Calculated properties

Crystal & Space group & System & Functional & Remark & Result \\
\hline
zinc blende indium monophosphide & F$\bar{4}$3m, #216 & $\mathrm{Mn_{i}}$ & DD-RSH-CAM & this charge state isn't settled & shortest Mn–P bond length, q = +2 2.53 Å \\
clean (110) surface of tungsten & - & reaction C2H5O* + H2 → EtOH + H* at a full inhibitor layer of ethanol (bound by EtOH → C2H5O* + ½ H2; 6.7 per nm²), 10 Pa gas pressure, 1.48 nm² cell & transition-state theory on rev-vdW-DF2//r²SCAN+rVV10 & r2SCAN+rVV10 missed its lab check on layers' densities and losses; a barrierless path may exist; the loss may only thin the layer; the saddle may be that of another motion & lg(r$_{net}$ / s⁻¹) per site, competing pathways excluded, T = 150 °C -5.8; lg(r$_{net}$ / s⁻¹) per site, competing pathways excluded, T = 250 °C -2.2; lg(r$_{net}$ / s⁻¹) per site, competing pathways excluded, T = 350 °C -0.5; lg(r$_{net}$ / s⁻¹) per site, competing pathways excluded, T = 450 °C 0.1 \\
atomic H adsorbed on Rh(111) precovered with 23.8 B per nm² & - & 1.01 nm² cell & rev-vdW-DF2 & the surface itself rearranges; the layer rearranges into a lower form than its reference; the layer has a lower arrangement that the search missed & q$_{ads}$ (Bader) -0.51 e; work function change upon adsorption, ΔΦ 0.03 eV; highest adsorbate normal-mode frequency (harmonic approximation) 2400 1/cm \\
amorphous oxide of Ga and Zn in the atomic ratio 2:1 & - & O atom (bonded to 2 Ga and 2 Zn at 1.86 to 2.06 Å), undefected host, quenched structure no. 2 & LAK on r²SCAN geometries & such values missed their lab check; a learned potential made the glass; the sign means little, as η is near 1 & nuclear quadrupole coupling constant C_Q of ¹⁷O -2.40 MHz \\
amorphous InGaZnO_x (In/Ga/Zn molar ratio 3/1/1) & - & O atom (bonded to 2 In and 1 Ga; 2.95 Å from the defect) at an O vacancy (charge 0; the missing O was bonded to 3 In and 1 Ga; nearest metals In at 2.1 Å, In at 2.1 Å, Ga at 2.2 Å, In at 2.4 Å and In at 2.6 Å) & r²SCAN & not checked against measurements; a learned potential made the glass; it may ionize in a larger cell; with the core hole its sign may differ & initial-state O 1s binding energy relative to the average for oxygen in the defect-free film 0.46 eV; O 1s binding energy shift in the initial-state approximation, relative to the same atom without the defect 0.52 eV \\
Al3Sc & - & A step (close-packed, with a square microfacet) on the (111) surface, L12 structure, unreconstructed, one layer high, from the vicinal (112) surface with terraces 6.7 Å wide, lowest-energy edge termination in PBEsol at midway chemical potentials, whose least coordinated atom is Sc with 7 neighbours, with 0.33 more Sc atoms per period than the crystal and its terraces would have, for the Al atom with 7 neighbours within 3.46 Å & GGA-PBEsol & - & atomic shift from the bulk-truncated position perpendicular to the vicinal plane (positive toward the vacuum) -0.02 Å; average bond length change relative to bulk -1.6 % \\
amorphous oxide of In and Ga in the atomic ratio 2:1 & - & Ga atom (bonded to 4 O at 1.83 to 1.92 Å), undefected host, quenched structure no. 1 & r²SCAN & such values missed their lab check; a learned potential made the glass & ⁷¹Ga QCC (C_Q) 15.3 MHz; quadrupolar asymmetry parameter η$_{Q}$ 0.66 \\
NH$_{3}$* + O* → NH$_{2}$* + OH* on Ru(10$\bar{1}$5) (8.9 O/nm² precoverage) & - & A = 1.35 nm² & optB88-vdW//rev-vdW-DF2 & the same calculation in rev-vdW-DF2 missed its lab check on clean surfaces' barriers; the layer rearranges into a higher form than its reference, and a lower one may exist; the search may have missed a lower arrangement of the layer & E$_{act}$ vs. separately adsorbed reactants 1.13 eV; E$_{a}$ of the reverse step, with the products adsorbed apart as the reference 1.26 eV; E$_{TS}$(covered) − E$_{TS}$(clean), both relative to the gas phase 1.20 eV \\
methylated amorphous SiO$_{2}$ as a model for SiOCH, with 2.8 Si–CH$_{3}$ nm⁻² and 1.4 OH nm⁻² & - & reaction HCOOH → O2CH* + H* (by O-H scission, opening one of the surface's Si-O bonds), 10 Pa gas pressure, 1.45 nm² cell & transition-state theory on optB88-vdW//r²SCAN+rVV10 & r2SCAN+rVV10 missed its lab check on sticking probabilities; one patch of a glass that a learned potential made; the slab may have a lower form; with estimated vibrations & log10 of the rate constant from the adsorbed state in s⁻¹ at 250 °C -4.2 \\
low-density a-InGaZnO$_{4}$ (ρ = 5.53 g/cm³) & - & O atom (bonded to 1 In and 2 Zn; 3.51 Å from the defect) at interstitial H (charge -1; as a hydroxyl; nearest metals Zn at 2.5 Å, Zn at 2.5 Å, Zn at 2.7 Å, Zn at 3.2 Å and Zn at 3.6 Å) & r²SCAN & not checked against measurements; a learned potential made the glass; it may ionize in a larger cell; metals trap two of the electrons, and in HSE06 such forms are almost never as stable as charge +1; includes a lasting rearrangement of the glass; without the cell's charged background, about 0.2 eV higher per unit of positive charge; with the core hole its sign may differ & initial-state O 1s binding energy relative to the average for oxygen in the defect-free film -0.43 eV; O 1s binding energy shift in the initial-state approximation, relative to the same atom without the defect -0.12 eV \\
aqueous-phase Ge–O bond scission by F⁻ in the GeF$_{3}$-OSiH$_{3}$ model cluster for the oxide of SiGe & - & 3 extra explicit H2O, [etchant] = 1 M, associative pathway & ωB97M-V/SMD//B3LYP-D4 & this method missed its lab check; no saddle was found, so a constrained structure stands in for it; in ωB97M-V/SMD it lies below a neighboring minimum, so is no barrier from that side & G(TS1) − G(separated reactants) for Ge–O bond formation with H transfer at 25 °C 39.2 kJ/mol \\
aqueous [Ca(C6H5O7)(H2O)5]⁻ & - & dodecahedral, singlet, ligand bound by 1 alcohol OH and 2 carboxyl O, protonated at coordinated alcohol O; ligand, in any protonation state: citrate & B3LYP-D4/C-PCM with no outer waters & - & bond distance from calcium to the nearest carboxyl oxygen of the ligand 2.405 Å; maximum Ca–O(carboxyl) bond distance 2.422 Å; bond length from Ca to the ligand's alcohol OH 2.419 Å; shortest Ca–OH2 bond length 2.445 Å; d$_{max}$(Ca–OH2) 2.537 Å \\
amorphous InGaZnO_x (In/Ga/Zn molar ratio 4/2/3) & - & O atom (bonded to 3 In and 1 Ga; 2.91 Å from the defect) at an O vacancy (charge +2; the missing O was bonded to 2 In, 1 Ga and 1 Zn; nearest metals Zn at 1.8 Å, Ga at 2.5 Å, In at 2.6 Å, In at 2.7 Å and Zn at 3.5 Å) & r²SCAN & such values missed their lab check; a learned potential made the glass; the structure isn't a minimum in HSE06 & nuclear quadrupole coupling constant C_Q of ¹⁷O 2.48 MHz; quadrupolar asymmetry parameter η$_{Q}$ 0.48 \\
wurtzite aluminium nitride & - & $\mathrm{C_{Al}}$, charge 0, spin 1/2, about Cs symmetry, nucleus: Al with 4 N at 1.87 to 1.94 Å, 2.76 Å from the atom with the most spin, mean of 2 alike & PBEsol on HSE06 geometries & the sign means little, as η is near 1 & ²⁷Al quadrupolar coupling constant -3.96 MHz \\
unsupported 5-cation-layer Hf$_{0.5}$Zr$_{0.5}$O$_{2}$ (101) slab cleaved from the centrosymmetric orthorhombic Pbcn phase & - & indexed with a = 4.9 Å, b = 5.7 Å, c = 5.2 Å, alternating Hf/Zr layers, no adsorbates & r²SCAN+rVV10 & not checked against measurements; it may have no barrier to the lower form; only metastable & average net cation charge from Bader analysis in cation layer 1, counted from the termination with the higher vacuum level 2.61 e; average net cation charge from Bader analysis in cation layer 2, counted from the termination with the higher vacuum level 2.65 e; average net cation charge from Bader analysis in cation layer 3, counted from the termination with the higher vacuum level 2.65 e; average net cation charge from Bader analysis in cation layer 4, counted from the termination with the higher vacuum level 2.66 e; average net cation charge from Bader analysis in cation layer 5, counted from the termination with the higher vacuum level 2.59 e \\
tetragonal titanium(IV) oxide & P4$_{2}$/mnm, #136 & mode I cleavage on (110), rutile form, two oxygen-terminated surfaces, layer spacing at the cut 0.71 Å before cleavage & r²SCAN & - & rigid decohesion energy at an opening of 0.15 Å 0.156 J/m2; rigid decohesion energy at an opening of 0.3 Å 0.490 J/m2; rigid decohesion energy at an opening of 0.45 Å 0.878 J/m2; rigid decohesion energy at an opening of 0.6 Å 1.260 J/m2; rigid decohesion energy at an opening of 0.8 Å 1.712 J/m2; rigid decohesion energy at an opening of 1.05 Å 2.163 J/m2 \\
Si(100)-(2×1), with one Cl on each dimer atom & - & etch step (*Si)2(*SiCl)SiCl + HF(g) → (*Si)2SiClF + *SiHCl (HF breaking the Si-Si dimer bond), 1.18 nm² cell & r²SCAN+rVV10 & - & Si-F distance at the transition state (a bond that the reaction forms) 1.89 Å; Si-H distance at the transition state (a bond that the reaction forms) 1.92 Å; fluorine–hydrogen separation in the transition state for the bond that breaks 1.06 Å; TS bond distance of the Si–Si bond cleaved in the reaction 2.90 Å; lower bound on the magnitude of the TS imaginary frequency 688 1/cm \\
monoclinic HfO2 & P21/c & interstitial H, charge +1, no free-carrier scattering, 1e20 defects/cm³, averaged over directions & PBEsol (partly with r²SCAN force constants) + T-matrix and Boltzmann transport & the same calculation in r2SCAN missed its lab check on dopants that give free carriers; the defect's scattering is probably a little low; the host's anharmonic force constants fit less well than usual & lattice thermal conductivity κ$_{L}$ at room temperature for a boundary mean free path of 20 nm 5.13 W/m-K; lattice thermal conductivity κ$_{L}$ at room temperature for a boundary mean free path of 100 nm 8.05 W/m-K; lattice thermal conductivity κ$_{L}$ at room temperature for a boundary mean free path of 1000 nm 11.2 W/m-K \\
near-interface N dangling-bond defect (N bonded to two Si) with additional H in Si$_{3}$N$_{4}$/Si(001) & - & in the amorphous Si$_{3}$N$_{4}$, 4.2 Å away from interface 2 & r²SCAN & one site in one model; a lower structure may be missing; not checked against measurements & H binding energy with respect to the isolated atom, Fermi energy at the valence-band edge of Si (positive if binding is favourable) 4.18 eV; E$_{bind}$ (isolated H atom reference, E$_{F}$ = E$_{V}$ + E$_{g}$/2 of Si, > 0 if bound) 3.80 eV; binding energy referenced to a single H atom in vacuum (n-type limit with E$_{F}$ at the Si CBM, positive for exothermic binding) 3.42 eV \\
orthorhombic B$_{2}$CoW$_{2}$ & Immm, #71 & r²SCAN geometry, a < b < c setting & LAK & - & (ρ₀λ)_a, constant mean free path 10.4 ×10⁻¹⁶ Ω m²; resistivity–mean free path product for transport along b, constant-λ approximation 7.97 ×10⁻¹⁶ Ω m²; ρ₀λ product along c (constant mean free path approximation) 15.0 ×10⁻¹⁶ Ω m²; resistivity scaling figure of merit ρλ (constant-λ approximation, from orientation-averaged σ) 10.4 ×10⁻¹⁶ Ω m² \\
pristine CoSi$_{2}$(111) terminated by a complete Si–Co–Si triple layer & - & surface Co atom (bonded to 7 Si, and to Sn of the adsorbate; 0.4 Å below the adsorbate-free surface's top heavy atom) beside reacted Sn(NMe2)4 (split into C6H18N3Sn (on Co and Si) and C2H6N (on Si)), θ = 0.91 nm⁻² & RPBE ΔSCF on r²SCAN+rVV10 geometries & its lab check passed, but had no case like this; its calibration, in a metal, may not carry over; other products may be lower & binding energy E$_{b}$ of the cobalt 2p3/2 level with respect to the Fermi energy after calibration to one experimental line 778.39 eV \\
hydroxylated monoclinic ZrO$_{2}$($\bar{1}$11) (bridging OH density 4.5 nm⁻²) & - & band of the antisymmetric C-H stretch of CH3 bonded to Si (6 modes per cell) at the reacting site after the step O-H* + SiMe3(NMe2) → O-SiMe3* + HNMe2, simulation cell of 1.3 nm² & GGA-PBEsol & not checked against measurements; the product may have lower forms & IR band intensity per simulation cell (electric field along the surface normal) 9.4 km/mol \\
tetragonal AuPb$_{3}$ & I$\bar{4}$2m, #121 & r2SCAN-optimized geometry & PBEsol + Boltzmann transport with a constant mean free path & the same calculation in r2SCAN missed its lab check & apparent Hall density at T = 295 K based on the magnitude of the average R$_{H}$ 9.10 ×10²² cm⁻³; 295 K Hall mobility per nm of MFP 0.336 cm²/Vs \\
gas-phase reaction TiI4 + CH3OH → Ti(CH3O)I3 + HI & - & - & r²SCAN-D4//ωB97X-D3(BJ) & the same calculation in ωB97M-V missed its lab check on activation energies & activation enthalpy ΔH‡ at 298 K for the singlet pathway from isolated reactants 13.7 kJ/mol \\